Relaxed structures from a DFT study of Al on Si's site at the Si core of the basal 90° Shockley partial in SiC (P63mc)

They can include metastable forms and reference structures, such as a clean host or a free molecule. Learned potentials proposed many of the starting structures, and made any amorphous part.

The defect in the dipole's cell (AlC448Si447, charge -1), relaxed in r2SCAN:
896
Lattice="19.5304 -20.1947 -1.4829 17.7455 20.1947 1.5496 0 0 12.3107" pbc="T T T"
C 7.011 -2.979 -0.084
Si 5.332 -2.255 -0.105
C 19.104 -17.968 -0.037
Si 20.902 -17.344 -0.037
C 15.691 -15.424 -0.016
C 20.984 -15.449 -0.012
Si 17.464 -14.801 -0.01
Si 22.777 -14.826 -0.005
C 17.501 -12.907 0.012
C 22.815 -12.92 0.022
Si 15.738 -12.276 0.014
Si 21.042 -12.285 0.02
Si 26.389 -12.313 0.045
C 10.431 -10.415 0.024
C 15.739 -10.396 0.033
C 21.052 -10.39 0.04
Si 13.965 -9.779 0.033
Si 19.273 -9.759 0.041
Si 24.619 -9.746 0.049
C 8.649 -7.951 0.006
Si 10.419 -7.358 0.038
C 31.812 -5.316 0.026
Si 6.933 -4.855 -0.033
Si 28.18 -4.575 0.036
C 33.735 -2.811 -0.009
C 28.169 -2.601 0.001
Si 31.969 -2.15 -0.024
C 26.398 -10.395 0.052
C 13.943 -7.9 0.052
C 19.25 -7.863 0.061
C 24.615 -7.83 0.065
C 29.971 -7.824 0.051
Si 15.696 -7.258 0.061
Si 21.022 -7.23 0.067
Si 26.399 -7.176 0.066
C 10.412 -5.508 0.062
C 15.645 -5.375 0.086
C 20.968 -5.339 0.088
C 26.383 -5.256 0.081
Si 12.138 -4.819 0.086
Si 17.391 -4.727 0.092
Si 22.737 -4.692 0.096
C 12.084 -2.934 0.134
C 17.277 -2.835 0.116
C 22.62 -2.799 0.126
Si 15.481 -2.219 0.126
Si 20.792 -2.186 0.12
Si 26.225 -2.075 0.132
C 20.576 -0.305 0.14
Si 18.769 0.323 0.13
Si 10.319 -2.408 0.157
C 15.254 -0.335 0.154
Si 13.426 0.278 0.199
Si 24.047 0.37 0.196
C 25.842 -0.221 0.301
C 9.896 -0.574 0.453
C 8.309 -0.558 1.1
C 29.622 -0.195 1.302
C 4.437 -2.874 1.446
Si 7.889 -2.393 1.442
Si 2.713 -2.213 1.448
C 2.932 -0.315 1.409
Si 4.759 0.293 1.363
Si 31.412 0.386 1.423
C 4.938 2.186 1.428
Si 6.778 2.768 1.437
Si 18.246 -17.332 1.504
C 23.657 -15.469 1.53
C 18.329 -15.44 1.525
Si 14.834 -14.776 1.527
Si 20.111 -14.811 1.53
C 14.859 -12.894 1.549
Si 7.765 -7.353 1.539
C 7.78 -5.495 1.521
C 30.999 -2.758 1.528
Si 34.671 -2.186 1.523
Si 29.209 -2.05 1.5
C 34.88 -0.29 1.486
Si 36.684 0.334 1.498
C 31.588 2.275 1.497
Si 33.361 2.882 1.51
Si 28.167 3.021 1.525
C 6.819 4.678 1.493
C 28.18 4.868 1.54
Si 29.949 5.451 1.538
Si 10.427 10.439 1.544
C 15.798 12.309 1.53
C 21.099 12.284 1.533
Si 17.587 12.928 1.527
Si 22.87 12.883 1.535
Si 12.242 12.975 1.528
C 17.643 14.825 1.505
C 22.908 14.764 1.51
Si 19.436 15.45 1.5
Si 14.1 15.484 1.502
C 19.554 17.351 1.468
Si 17.811 17.995 1.468
C 20.152 -12.912 1.554
C 25.488 -12.944 1.577
Si 13.093 -12.272 1.55
Si 18.384 -12.282 1.555
Si 23.713 -12.294 1.567
C 13.092 -10.406 1.567
C 18.39 -10.393 1.575
C 23.725 -10.388 1.583
Si 11.315 -9.807 1.565
Si 16.614 -9.764 1.576
Si 21.942 -9.753 1.583
Si 27.29 -9.746 1.594
C 11.304 -7.945 1.577
C 16.589 -7.875 1.597
C 21.928 -7.85 1.602
C 27.295 -7.817 1.601
Si 13.053 -7.298 1.593
Si 18.352 -7.242 1.603
Si 23.706 -7.208 1.607
Si 29.079 -7.17 1.589
C 13.02 -5.424 1.62
C 18.295 -5.355 1.626
C 23.665 -5.31 1.628
C 29.092 -5.235 1.576
Si 9.54 -4.919 1.603
Si 14.751 -4.752 1.63
Si 20.053 -4.713 1.632
Si 30.925 -4.66 1.563
Si 25.445 -4.645 1.631
C 10.508 2.085 1.649
C 21.25 2.226 1.647
C 26.432 2.388 1.638
Si 12.303 2.769 1.648
Si 17.701 2.837 1.641
Si 22.987 2.878 1.646
C 12.235 4.672 1.605
C 17.613 4.723 1.612
C 22.921 4.759 1.611
Si 8.626 5.288 1.561
Si 14.02 5.331 1.604
Si 19.379 5.365 1.608
Si 24.663 5.432 1.596
C 8.635 7.221 1.555
C 13.987 7.238 1.579
C 19.337 7.253 1.584
C 24.644 7.3 1.578
C 29.956 7.32 1.559
Si 12.202 7.865 1.57
Si 17.557 7.878 1.579
Si 22.866 7.896 1.58
Si 28.179 7.922 1.562
C 12.2 9.778 1.551
C 17.544 9.769 1.557
C 22.858 9.767 1.563
Si 15.774 10.406 1.551
Si 21.085 10.394 1.556
Si 26.396 10.379 1.566
C 9.557 -3.087 1.667
C 14.651 -2.86 1.663
C 19.934 -2.821 1.656
C 25.351 -2.746 1.669
Si 12.867 -2.261 1.682
Si 18.125 -2.201 1.657
Si 23.486 -2.156 1.669
C 17.919 -0.317 1.671
C 23.219 -0.28 1.721
Si 16.105 0.309 1.684
Si 21.418 0.338 1.683
C 15.937 2.2 1.651
C 12.577 -0.378 1.765
Si 10.704 0.185 1.893
Si 26.624 0.544 1.883
Si 7.491 0.207 2.747
Si 28.833 0.549 2.806
C 5.62 -0.358 2.873
C 19.104 -17.968 3.041
Si 20.902 -17.345 3.041
Si 6.932 -4.855 3.046
C 7.011 -2.978 2.993
Si 5.332 -2.254 2.973
C 32.238 -0.262 2.976
Si 2.074 0.321 2.957
Si 34.037 0.349 3.02
C 7.684 2.106 2.967
C 2.241 2.215 2.98
C 34.207 2.24 3.046
C 29.01 2.394 3.041
Si 4.056 2.827 2.975
Si 30.768 2.944 3.043
Si 5.93 5.334 3.034
C 14.975 14.841 3.044
C 20.288 14.809 3.043
Si 22.069 15.419 3.042
Si 16.78 15.464 3.039
C 16.895 17.364 3.012
C 15.691 -15.424 3.062
C 20.984 -15.449 3.065
Si 17.464 -14.801 3.068
Si 22.777 -14.826 3.073
C 17.501 -12.907 3.09
C 22.815 -12.92 3.099
Si 15.737 -12.276 3.091
Si 21.042 -12.285 3.098
Si 26.389 -12.313 3.123
C 10.436 -10.416 3.098
C 15.738 -10.396 3.11
C 21.052 -10.39 3.117
C 26.398 -10.395 3.13
Si 13.964 -9.779 3.111
Si 19.273 -9.759 3.118
Si 24.619 -9.746 3.127
C 8.65 -7.951 3.083
C 13.942 -7.9 3.13
C 19.25 -7.863 3.139
C 24.615 -7.83 3.143
C 29.971 -7.824 3.129
Si 10.419 -7.358 3.116
Si 15.696 -7.258 3.139
Si 21.022 -7.23 3.144
Si 26.399 -7.176 3.144
C 10.414 -5.508 3.14
C 31.812 -5.316 3.104
Si 28.18 -4.575 3.114
C 33.736 -2.811 3.068
C 28.169 -2.601 3.079
Si 31.969 -2.15 3.053
Si 9.543 2.693 3.139
C 9.526 4.627 3.119
C 14.933 4.708 3.149
C 25.546 4.831 3.136
C 30.814 4.816 3.071
Si 11.32 5.297 3.134
Si 16.709 5.353 3.146
Si 22.03 5.384 3.146
Si 27.3 5.467 3.091
C 11.308 7.22 3.111
C 16.666 7.249 3.12
C 21.995 7.267 3.122
C 27.297 7.326 3.1
Si 9.53 7.866 3.095
Si 14.883 7.873 3.114
Si 20.216 7.884 3.119
Si 25.518 7.914 3.114
C 9.534 9.79 3.083
C 14.873 9.772 3.091
C 20.206 9.767 3.087
C 25.514 9.773 3.106
Si 13.102 10.416 3.086
Si 18.437 10.399 3.092
Si 23.734 10.384 3.103
C 13.124 12.329 3.069
C 18.456 12.299 3.069
C 23.74 12.259 3.079
Si 14.921 12.943 3.065
Si 20.236 12.915 3.071
C 15.645 -5.375 3.164
C 20.968 -5.339 3.166
C 26.383 -5.256 3.158
Si 12.138 -4.819 3.163
Si 17.391 -4.727 3.169
Si 22.737 -4.692 3.173
C 12.084 -2.934 3.211
C 17.277 -2.835 3.194
C 22.62 -2.799 3.204
Si 10.32 -2.408 3.234
Si 15.48 -2.219 3.204
Si 20.792 -2.186 3.198
Si 26.225 -2.075 3.21
C 15.254 -0.335 3.231
C 20.576 -0.305 3.218
Si 18.769 0.323 3.208
C 13.243 2.17 3.2
C 18.605 2.213 3.184
C 23.868 2.259 3.191
Si 15.018 2.818 3.185
Si 20.357 2.851 3.18
Si 25.57 2.971 3.175
C 20.276 4.732 3.15
Si 13.426 0.278 3.277
Si 24.047 0.37 3.274
C 25.842 -0.221 3.378
C 9.897 -0.573 3.53
C 8.31 -0.557 4.177
C 29.622 -0.195 4.38
Si 4.759 0.293 4.441
C 4.438 -2.87 4.523
Si 7.89 -2.391 4.519
Si 2.713 -2.213 4.526
C 2.931 -0.315 4.487
Si 31.412 0.386 4.501
C 4.938 2.186 4.505
Si 6.777 2.768 4.515
C 19.553 17.356 4.542
Si 17.811 17.997 4.545
C 18.006 19.895 4.519
Si 18.246 -17.332 4.582
C 23.657 -15.469 4.608
C 18.329 -15.44 4.603
Si 14.834 -14.776 4.604
Si 20.111 -14.811 4.608
C 14.859 -12.894 4.626
C 20.152 -12.912 4.632
Si 13.092 -12.272 4.628
Si 18.384 -12.282 4.633
Si 23.713 -12.294 4.644
C 13.091 -10.406 4.645
Si 11.314 -9.807 4.643
Si 7.762 -7.353 4.617
C 7.782 -5.493 4.599
Si 30.925 -4.66 4.64
C 30.999 -2.758 4.606
Si 34.671 -2.186 4.601
Si 29.209 -2.05 4.577
C 34.88 -0.291 4.564
Si 36.684 0.334 4.576
C 31.588 2.275 4.574
Si 33.361 2.882 4.587
Si 28.167 3.02 4.602
C 6.819 4.678 4.571
C 28.181 4.867 4.617
Si 8.626 5.288 4.639
Si 29.949 5.451 4.615
C 8.635 7.221 4.633
C 29.957 7.319 4.636
Si 12.204 7.865 4.648
Si 28.181 7.922 4.64
C 12.203 9.779 4.628
C 17.532 9.77 4.626
C 22.856 9.768 4.642
Si 10.429 10.439 4.621
Si 15.772 10.406 4.625
Si 21.074 10.388 4.637
Si 26.402 10.379 4.642
C 15.797 12.31 4.606
C 21.097 12.283 4.612
Si 17.588 12.928 4.607
Si 22.868 12.88 4.617
Si 12.243 12.974 4.606
C 17.643 14.826 4.581
C 22.908 14.763 4.589
Si 14.101 15.484 4.58
Si 19.435 15.456 4.576
C 25.488 -12.944 4.654
C 18.389 -10.393 4.653
C 23.725 -10.388 4.661
Si 16.614 -9.764 4.654
Si 21.942 -9.753 4.661
Si 27.291 -9.746 4.672
C 11.303 -7.945 4.655
C 16.589 -7.875 4.674
C 21.928 -7.85 4.68
C 27.295 -7.817 4.679
Si 13.053 -7.298 4.671
Si 18.351 -7.242 4.681
Si 23.706 -7.208 4.685
Si 29.08 -7.17 4.667
C 13.02 -5.424 4.698
C 18.295 -5.355 4.704
C 23.665 -5.31 4.705
C 29.092 -5.235 4.654
Si 9.541 -4.918 4.68
Si 14.751 -4.752 4.708
Si 20.053 -4.713 4.71
Si 25.445 -4.645 4.709
C 9.558 -3.087 4.744
C 14.651 -2.86 4.74
C 19.933 -2.821 4.734
C 25.351 -2.746 4.746
Si 18.125 -2.201 4.734
Si 23.486 -2.156 4.747
C 17.919 -0.317 4.749
C 10.508 2.085 4.727
C 15.936 2.2 4.729
C 21.249 2.227 4.725
C 26.433 2.387 4.715
Si 12.303 2.769 4.726
Si 17.7 2.837 4.719
Si 22.987 2.879 4.724
C 12.235 4.672 4.682
C 17.611 4.721 4.689
C 22.921 4.759 4.689
Si 14.02 5.332 4.682
Si 19.377 5.363 4.683
Si 24.663 5.433 4.675
C 13.989 7.239 4.657
C 19.333 7.242 4.654
C 24.644 7.3 4.656
Si 17.558 7.88 4.654
Si 22.866 7.899 4.661
Si 12.867 -2.26 4.76
C 12.577 -0.378 4.843
C 23.219 -0.28 4.799
Si 16.105 0.309 4.761
Si 21.418 0.339 4.761
Si 10.704 0.186 4.971
Si 26.624 0.543 4.96
Si 7.491 0.207 5.825
Si 28.833 0.548 5.883
C 5.62 -0.357 5.951
Si 2.074 0.321 6.034
C 7.685 2.107 6.045
C 19.104 -17.968 6.118
Si 20.902 -17.345 6.118
C 15.691 -15.424 6.139
C 20.984 -15.449 6.143
Si 17.463 -14.801 6.145
Si 6.936 -4.848 6.122
C 7.015 -2.973 6.07
C 33.736 -2.811 6.146
Si 5.333 -2.254 6.051
Si 31.969 -2.15 6.131
C 32.238 -0.262 6.054
Si 34.037 0.349 6.098
C 2.241 2.215 6.058
C 34.207 2.24 6.124
C 29.01 2.394 6.119
Si 4.056 2.827 6.053
Si 30.768 2.944 6.121
C 30.814 4.816 6.149
Si 5.93 5.334 6.111
C 20.165 9.74 6.105
C 13.125 12.329 6.147
C 18.457 12.299 6.145
Si 14.922 12.942 6.143
C 14.976 14.841 6.122
C 20.284 14.823 6.113
Si 22.069 15.423 6.119
Si 16.782 15.463 6.118
C 16.896 17.364 6.09
Si 22.777 -14.826 6.15
C 17.501 -12.907 6.168
C 22.815 -12.92 6.177
Si 15.737 -12.276 6.169
Si 21.042 -12.285 6.175
Si 26.389 -12.313 6.201
C 10.435 -10.416 6.179
C 15.738 -10.396 6.188
C 21.052 -10.39 6.195
C 26.398 -10.395 6.207
Si 13.963 -9.779 6.189
Si 19.272 -9.759 6.196
Si 24.619 -9.746 6.204
C 8.65 -7.952 6.161
C 13.942 -7.9 6.207
C 19.25 -7.863 6.216
C 24.615 -7.83 6.22
C 29.971 -7.824 6.207
Si 10.418 -7.358 6.193
Si 15.695 -7.258 6.216
Si 21.022 -7.23 6.222
Si 26.399 -7.176 6.222
C 10.413 -5.508 6.218
C 15.645 -5.375 6.242
C 20.968 -5.339 6.244
C 26.383 -5.255 6.236
C 31.812 -5.316 6.182
Si 12.137 -4.82 6.241
Si 17.391 -4.727 6.247
Si 28.18 -4.575 6.191
C 28.169 -2.601 6.156
Si 9.543 2.693 6.217
C 9.527 4.627 6.196
C 14.934 4.709 6.227
C 20.275 4.736 6.229
C 25.548 4.827 6.212
Si 11.32 5.297 6.211
Si 16.71 5.355 6.223
Si 22.03 5.389 6.224
Si 27.301 5.466 6.168
C 11.309 7.221 6.189
C 16.669 7.251 6.198
C 21.995 7.268 6.201
C 27.3 7.324 6.176
Si 9.53 7.866 6.172
Si 14.886 7.874 6.192
Si 20.213 7.896 6.187
Si 25.521 7.914 6.192
C 9.535 9.79 6.161
C 14.878 9.772 6.171
C 25.528 9.773 6.175
Si 13.105 10.416 6.165
Si 18.445 10.394 6.158
Si 23.743 10.378 6.189
C 23.741 12.259 6.158
Si 20.24 12.925 6.156
Si 22.737 -4.692 6.251
C 12.084 -2.934 6.289
C 17.277 -2.835 6.272
C 22.62 -2.799 6.281
Si 10.32 -2.408 6.312
Si 15.48 -2.219 6.282
Si 20.792 -2.186 6.276
Si 26.225 -2.075 6.288
C 15.254 -0.335 6.309
C 20.576 -0.305 6.295
Si 18.769 0.324 6.286
C 13.244 2.17 6.278
C 18.605 2.213 6.262
C 23.868 2.258 6.269
Si 15.019 2.819 6.262
Si 20.357 2.854 6.259
Si 25.571 2.969 6.252
Si 13.426 0.279 6.355
Si 24.047 0.37 6.351
C 25.842 -0.221 6.456
C 9.897 -0.573 6.609
C 8.309 -0.556 7.256
C 29.622 -0.195 7.457
Si 4.759 0.293 7.518
C 4.437 -2.87 7.602
Si 7.89 -2.39 7.597
Si 2.713 -2.213 7.605
C 2.931 -0.315 7.565
C 34.88 -0.291 7.642
Si 31.412 0.386 7.579
C 4.938 2.186 7.583
Si 6.778 2.768 7.593
C 6.82 4.678 7.649
C 19.554 17.355 7.623
Si 17.812 17.996 7.623
C 18.007 19.894 7.596
Si 18.246 -17.332 7.66
C 23.657 -15.469 7.685
C 18.329 -15.44 7.681
Si 14.834 -14.777 7.682
Si 20.111 -14.811 7.686
C 14.859 -12.894 7.704
C 20.152 -12.912 7.709
C 25.488 -12.944 7.732
Si 13.092 -12.272 7.706
Si 18.384 -12.282 7.71
Si 23.713 -12.294 7.722
C 13.091 -10.406 7.724
C 18.389 -10.393 7.73
C 23.725 -10.388 7.739
Si 11.314 -9.807 7.722
Si 16.614 -9.764 7.731
Si 21.942 -9.753 7.738
Si 27.291 -9.746 7.749
C 11.303 -7.945 7.733
Si 7.762 -7.353 7.692
Si 13.052 -7.298 7.748
Si 29.08 -7.17 7.745
C 7.782 -5.493 7.676
C 29.092 -5.235 7.732
Si 30.926 -4.66 7.718
C 30.999 -2.758 7.684
Si 34.671 -2.186 7.678
Si 29.21 -2.05 7.655
Si 36.684 0.334 7.653
C 31.588 2.275 7.652
Si 33.361 2.882 7.665
Si 28.167 3.02 7.68
C 28.181 4.867 7.696
Si 8.626 5.288 7.716
Si 29.949 5.451 7.693
C 8.635 7.221 7.71
C 13.99 7.239 7.734
C 19.339 7.258 7.739
C 24.655 7.286 7.733
C 29.957 7.319 7.714
Si 12.204 7.865 7.725
Si 17.563 7.884 7.734
Si 22.88 7.907 7.735
Si 28.18 7.921 7.718
C 22.939 9.741 7.718
C 12.203 9.778 7.706
C 17.549 9.771 7.712
Si 10.429 10.439 7.699
Si 15.782 10.406 7.706
Al 21.086 10.399 7.712
Si 26.398 10.377 7.721
C 15.798 12.309 7.685
C 21.099 12.371 7.687
Si 17.59 12.924 7.682
Si 22.858 12.894 7.69
Si 12.243 12.974 7.683
C 17.645 14.824 7.66
C 22.918 14.779 7.666
Si 14.101 15.484 7.657
Si 19.438 15.453 7.655
C 16.589 -7.875 7.752
C 21.928 -7.85 7.757
C 27.295 -7.817 7.757
Si 18.351 -7.242 7.758
Si 23.706 -7.208 7.762
C 13.019 -5.424 7.776
C 18.295 -5.355 7.781
C 23.665 -5.31 7.783
Si 9.541 -4.918 7.758
Si 14.751 -4.752 7.785
Si 20.053 -4.713 7.787
Si 25.445 -4.645 7.786
C 9.558 -3.086 7.822
C 14.651 -2.86 7.818
C 19.933 -2.821 7.812
C 25.351 -2.746 7.824
Si 12.867 -2.26 7.838
Si 18.125 -2.201 7.812
Si 23.486 -2.156 7.825
C 17.919 -0.317 7.826
Si 16.106 0.309 7.839
Si 21.418 0.34 7.838
C 10.509 2.085 7.804
C 15.937 2.201 7.806
C 21.249 2.228 7.802
C 26.432 2.387 7.794
Si 12.303 2.77 7.803
Si 17.701 2.839 7.796
Si 22.987 2.879 7.801
C 12.236 4.672 7.76
C 17.614 4.725 7.767
C 22.922 4.759 7.766
Si 14.021 5.332 7.759
Si 19.38 5.372 7.763
Si 24.667 5.428 7.752
C 12.577 -0.378 7.921
C 23.219 -0.28 7.877
Si 10.704 0.185 8.048
Si 26.624 0.544 8.038
Si 7.492 0.207 8.902
C 5.62 -0.357 9.029
Si 28.833 0.548 8.961
C 7.011 -2.978 9.148
Si 5.332 -2.254 9.128
C 32.238 -0.262 9.131
Si 2.074 0.322 9.112
C 7.684 2.107 9.123
C 2.241 2.215 9.135
Si 4.056 2.827 9.13
C 19.104 -17.968 9.196
Si 20.902 -17.344 9.196
C 15.691 -15.424 9.217
C 20.984 -15.449 9.221
Si 17.463 -14.801 9.223
Si 22.777 -14.826 9.228
C 17.501 -12.907 9.245
Si 15.737 -12.276 9.247
C 8.65 -7.951 9.239
Si 6.932 -4.855 9.199
C 33.736 -2.811 9.224
C 28.169 -2.601 9.234
Si 31.969 -2.15 9.209
Si 34.037 0.349 9.175
C 34.207 2.24 9.202
C 29.01 2.394 9.197
Si 30.768 2.943 9.199
C 30.814 4.816 9.227
Si 5.93 5.334 9.189
Si 27.301 5.466 9.246
Si 9.53 7.866 9.25
C 9.535 9.79 9.238
C 14.878 9.772 9.249
Si 13.105 10.416 9.242
Si 23.744 10.378 9.242
C 13.125 12.329 9.225
C 18.457 12.299 9.227
C 23.741 12.259 9.233
Si 14.922 12.942 9.22
Si 20.241 12.925 9.212
C 14.976 14.841 9.2
C 20.284 14.824 9.208
Si 22.069 15.423 9.194
Si 16.782 15.463 9.194
C 16.896 17.364 9.168
C 22.815 -12.92 9.255
Si 21.042 -12.285 9.253
Si 26.389 -12.313 9.278
C 10.436 -10.416 9.26
C 15.738 -10.396 9.266
C 21.052 -10.39 9.273
C 26.398 -10.395 9.284
Si 13.964 -9.779 9.266
Si 19.273 -9.759 9.274
Si 24.619 -9.746 9.282
C 13.942 -7.9 9.285
C 19.25 -7.863 9.294
C 24.615 -7.83 9.298
C 29.971 -7.824 9.284
Si 10.418 -7.358 9.271
Si 15.696 -7.258 9.294
Si 21.022 -7.23 9.3
Si 26.399 -7.176 9.299
C 10.413 -5.507 9.295
C 15.645 -5.375 9.319
C 20.968 -5.339 9.321
C 26.383 -5.255 9.314
C 31.812 -5.316 9.259
Si 12.138 -4.819 9.319
Si 17.391 -4.727 9.325
Si 22.737 -4.692 9.329
Si 28.18 -4.574 9.269
C 17.277 -2.835 9.349
C 18.605 2.213 9.339
C 23.868 2.258 9.346
Si 9.544 2.693 9.295
Si 15.019 2.819 9.34
Si 20.357 2.854 9.336
Si 25.571 2.969 9.331
C 9.527 4.627 9.274
C 14.934 4.709 9.305
C 20.275 4.736 9.308
C 25.548 4.827 9.293
Si 11.32 5.297 9.289
Si 16.71 5.355 9.301
Si 22.03 5.388 9.3
C 11.309 7.221 9.266
C 16.669 7.251 9.277
C 21.995 7.268 9.277
C 27.3 7.325 9.256
Si 14.886 7.874 9.27
Si 20.213 7.895 9.285
Si 25.522 7.914 9.266
C 20.165 9.739 9.325
C 25.529 9.773 9.27
Si 18.445 10.394 9.259
C 12.084 -2.934 9.367
C 22.62 -2.799 9.359
Si 10.32 -2.408 9.39
Si 15.48 -2.219 9.359
Si 20.792 -2.186 9.353
Si 26.225 -2.075 9.365
C 15.254 -0.335 9.387
C 20.576 -0.305 9.373
Si 13.426 0.279 9.432
Si 18.769 0.324 9.363
Si 24.047 0.37 9.429
C 13.244 2.17 9.355
C 25.842 -0.221 9.534
C 9.897 -0.574 9.686
C 8.309 -0.558 10.333
C 29.622 -0.195 10.535
C 2.932 -0.315 10.643
Si 4.76 0.293 10.596
Si 18.246 -17.332 10.737
C 4.437 -2.874 10.679
Si 7.889 -2.393 10.674
Si 2.713 -2.213 10.683
Si 29.21 -2.05 10.732
C 34.88 -0.29 10.72
Si 36.684 0.334 10.731
Si 31.412 0.386 10.656
C 4.938 2.186 10.661
C 31.588 2.275 10.73
Si 6.778 2.768 10.67
Si 33.361 2.882 10.743
C 6.819 4.678 10.726
C 17.643 14.826 10.739
C 22.908 14.763 10.743
Si 14.101 15.484 10.735
Si 19.435 15.457 10.734
C 19.553 17.357 10.704
Si 17.811 17.997 10.702
C 18.006 19.895 10.674
C 23.657 -15.469 10.763
C 18.329 -15.44 10.758
Si 14.834 -14.777 10.76
Si 20.111 -14.811 10.763
C 14.859 -12.894 10.782
C 20.152 -12.912 10.787
C 25.488 -12.944 10.81
Si 13.093 -12.272 10.784
Si 18.384 -12.282 10.788
Si 23.713 -12.294 10.8
C 13.092 -10.406 10.802
C 18.39 -10.393 10.808
C 23.725 -10.388 10.816
Si 11.315 -9.807 10.8
Si 16.614 -9.764 10.809
Si 21.942 -9.753 10.816
Si 27.291 -9.746 10.827
C 11.304 -7.945 10.811
C 16.589 -7.875 10.83
C 21.928 -7.85 10.835
C 27.295 -7.817 10.834
Si 7.765 -7.353 10.77
Si 13.053 -7.298 10.826
Si 18.351 -7.242 10.836
Si 23.706 -7.208 10.84
Si 29.079 -7.17 10.822
C 7.78 -5.494 10.754
C 29.092 -5.235 10.809
Si 9.54 -4.919 10.835
Si 30.925 -4.66 10.795
C 30.999 -2.758 10.761
Si 34.671 -2.186 10.756
Si 28.167 3.02 10.758
C 12.235 4.672 10.838
C 17.611 4.721 10.845
C 22.921 4.759 10.844
C 28.181 4.867 10.774
Si 8.626 5.288 10.794
Si 14.021 5.332 10.837
Si 19.377 5.363 10.844
Si 24.663 5.433 10.828
Si 29.949 5.451 10.771
C 8.635 7.221 10.788
C 13.989 7.239 10.812
C 19.333 7.242 10.825
C 24.644 7.3 10.81
C 29.957 7.319 10.792
Si 12.204 7.865 10.803
Si 17.558 7.88 10.815
Si 22.866 7.899 10.808
Si 28.181 7.922 10.796
C 12.203 9.778 10.783
C 17.532 9.77 10.799
C 22.857 9.767 10.795
Si 10.429 10.439 10.776
Si 15.771 10.406 10.788
Si 21.074 10.387 10.787
Si 26.402 10.379 10.801
C 15.797 12.31 10.764
C 21.098 12.283 10.766
Si 17.588 12.928 10.757
Si 22.868 12.88 10.763
Si 12.243 12.974 10.761
C 13.02 -5.424 10.853
C 18.295 -5.355 10.859
C 23.665 -5.31 10.861
Si 14.751 -4.752 10.863
Si 20.053 -4.713 10.865
Si 25.445 -4.645 10.864
C 9.557 -3.087 10.9
C 14.651 -2.86 10.896
C 19.934 -2.821 10.889
C 25.351 -2.746 10.902
Si 12.867 -2.261 10.915
Si 18.125 -2.201 10.889
Si 23.486 -2.156 10.902
C 17.919 -0.317 10.904
Si 16.105 0.309 10.916
Si 21.418 0.339 10.916
C 10.509 2.085 10.882
C 15.936 2.2 10.884
C 21.249 2.228 10.88
C 26.432 2.387 10.872
Si 12.303 2.769 10.881
Si 17.7 2.837 10.874
Si 22.987 2.879 10.879
C 12.577 -0.378 10.998
C 23.219 -0.28 10.954
Si 10.704 0.185 11.126
Si 26.624 0.544 11.116
Si 7.491 0.206 11.98
Si 28.833 0.548 12.039
C 5.62 -0.359 12.107
C 32.238 -0.262 12.209
Si 2.074 0.322 12.19
C 7.684 2.106 12.2
C 2.241 2.215 12.213
Si 4.056 2.827 12.208
C 16.895 17.364 12.246
Si 34.037 0.349 12.253
C 34.207 2.24 12.279
C 29.01 2.394 12.275
Si 30.768 2.943 12.276
C 30.814 4.816 12.305
Si 5.93 5.334 12.266
Si 27.3 5.467 12.324
C 11.308 7.22 12.343
C 27.297 7.326 12.333
Si 9.53 7.866 12.327
Si 14.883 7.873 12.349
Si 25.518 7.914 12.344
C 9.534 9.79 12.316
C 14.873 9.772 12.329
C 20.206 9.767 12.344
C 25.514 9.773 12.34
Si 13.101 10.416 12.321
Si 18.437 10.399 12.325
Si 23.734 10.384 12.328
C 13.124 12.329 12.303
C 18.456 12.298 12.303
C 23.74 12.259 12.312
Si 14.921 12.943 12.298
Si 20.236 12.914 12.297
C 14.974 14.841 12.278
C 20.288 14.809 12.277
Si 22.069 15.419 12.272
Si 16.78 15.464 12.272
C 13.244 2.17 12.433
C 18.605 2.213 12.417
C 23.868 2.259 12.424
Si 9.543 2.693 12.372
Si 15.018 2.818 12.418
Si 20.357 2.851 12.414
Si 25.57 2.971 12.408
C 9.526 4.627 12.351
C 14.933 4.708 12.383
C 20.276 4.732 12.386
C 25.546 4.831 12.369
Si 11.32 5.297 12.366
Si 16.709 5.353 12.379
Si 22.03 5.384 12.378
C 16.666 7.249 12.355
C 21.995 7.266 12.355
Si 20.216 7.884 12.352
C 18.007 19.893 13.752
